Computed values

PBE+D3(BJ) gives Sb_Te in Mo2S3Te (space group P-6m2) (sublattice concentration 1/6) a substitutional energy of 0.48 eV. PBE+D3(BJ) gives Sb substituting for Mo (site 2 of 2) in WMo3S8 (space group Imm2) (1 in 6) a substitutional energy of 5.46 eV. DFT-r2SCAN predicts that Tl_Zn (site 1 of 3) in Zn3InAlO6 (space group R3m) (sublattice concentration 1/12) has a substitutional energy of 3.04 eV. DFT-PBE gives Cd_In in InAl3N4 (space group P3m1) (sublattice concentration 1/4) (remark: doubtful) a substitutional energy of 1.79 eV. DFT-r2SCAN predicts that Ti_Sb in diantimony pentoxide (Sb2O5) (space group C2/c) (sublattice concentration 1/8) (remark: doubtful) has a substitutional energy of -3.64 eV. PET-OMat-S (machine-learned potential) gives Mg_Cd in hcp cadmium metal (space group P63/mmc) (biaxial ε∥ = +2% on (0001), doping level 1/36) a substitutional energy of -0.26 eV. PET-OMAD-S (machine-learned potential) predicts that Pd_Ag in B11 ZrAg (space group P4/nmm) (sublattice concentration 1/16) has a substitutional energy of -0.98 eV. PBE+D3 predicts that Ge_In in In2GaAl3N6 (space group P31m) (sublattice concentration 1/6) (remark: doubtful: it includes the strain energy of another functional's geometry) has a substitutional energy of 0.36 eV.